cubic PbO2 [Fm-3m, no. 225]; vdW-DF2; near-Fermi-level density of states (DOS, window half-width ≈ 0.2 eV): 0.507 states/eV per atom; average electron speed at the Fermi level: 1.767 10⁵ m/s
hexagonal Fe6AlGe [P-6m2, no. 187], no spin; LDA (VWN); near-Fermi-level density of states (DOS, window half-width ≈ 0.2 eV): 2.401 states/eV per atom
Mn2CuNiSe4 [P-42m]; WC; near-Fermi-level density of states (DOS, window half-width ≈ 0.2 eV): 0.486 states/eV per atom; degree of spin polarisation around EF: 99.85 %; largest single-site spin moment (m_max): 3.586 Bohr magnetons
Pt4GeTe5 [R-3m], -1.2% biaxial strain in the (11-20) plane; r²SCAN; near-Fermi-level density of states (DOS, window half-width ≈ 0.2 eV): 0.456 states/eV per atom; E_strained − E_unstrained: 3.395 meV atom⁻¹; half-trace of the in-plane stress tensor (compression negative): -2.073 GPa
TiZrS2Se2 [P-3m1]; r2SCAN+rVV10; near-Fermi-level density of states (DOS, window half-width ≈ 0.2 eV): 0.207 states/eV per atom; isotropic shear modulus μ (Hill approximation): 25.33 GPa; Hill-averaged Young's modulus: 61.77 GPa; C11: 124.6 GPa; C12: 26.29 GPa; C13: 10.22 GPa
hexagonal PuNi5 [P6/mmm, no. 191]; LDA; near-Fermi-level density of states (DOS, window half-width ≈ 0.2 eV): 2.391 states/eV per atom; degree of spin polarisation around EF: 79.23 %; largest single-site spin moment (m_max): 4.316 Bohr magnetons
tetragonal CaAgSn2 [P4/nmm, no. 129], on the lattice of CaAgBi2; r²SCAN; near-Fermi-level density of states (DOS, window half-width ≈ 0.2 eV): 0.534 states/eV per atom
tetragonal YFeO3 [P4mm, no. 99]; BEEF-vdW (remark: not the ground state); near-Fermi-level density of states (DOS, window half-width ≈ 0.2 eV): 0.230 states/eV per atom; degree of spin polarisation around EF: -19.77 %; largest single-site spin moment (m_max): 3.833 Bohr magnetons